## triclinic SbI3F8 [P-1]
PBE+D3(BJ) results
remark: doubtful
conduction-band effective mass: 1.98 m_e

## trigonal Cs3BiSbBr9 [P3m1]
r2SCAN+D3(BJ)-ATM results
conduction-band effective mass: 0.39 m_e

## monoclinic Pb8TeSSe6 [P2/m]
r2SCAN meta-GGA results
remark: doubtful
conduction-band effective mass: 0.16 m_e

## Y4HfTi2SnO14 [C2/m]
DFT-LDA results
conduction-band effective mass: 1.54 m_e

## monoclinic Cd4S2SeTe [Cm]
r2SCAN meta-GGA results
conduction-band effective mass: 0.12 m_e

## In2Al3B3N8 [Pm]
DFT (PBEsol) results
conduction-band effective mass: 0.32 m_e

## rhombohedral GeSb2Se4 [R3m]
rev-vdW-DF2 results
remark: doubtful: the gap is so narrow that the bands may be inverted
conduction-band effective mass: 0.15 m_e

## monoclinic Hf2ZrS2Se4 [Cm], sheet, 2-layer slab
r2SCAN+D3(BJ) results
remark: doubtful
conduction-band effective mass: 0.44 m_e

## monoclinic Mg2GeSnN4 [Pc]
optB88-vdW results
conduction-band effective mass: 0.21 m_e

## cubic NaLiAg6I8 [F-43m]
PBE+D3 results
conduction-band effective mass: 0.22 m_e

## monoclinic Al6As5P [Cm]
DFT (PBEsol) results
remark: doubtful
conduction-band effective mass: 0.31 m_e

## orthorhombic WMoSe4 [Pmma], sheet, 4-layer slab
DFT-LDA results
remark: doubtful
conduction-band effective mass: 0.75 m_e